Crystal	Symmetry	Functional	Bulk modulus [GPa]
GdAu2Pb	Fm-3m	HSE	85
Si2Te5	C2/m	PET-MAD-S 1.6 (machine-learned potential)	18
Ag5Pt4Ni	Pmmm	EAM (force field)	183
Na2HgSnSSe3	Cm	r²SCAN	25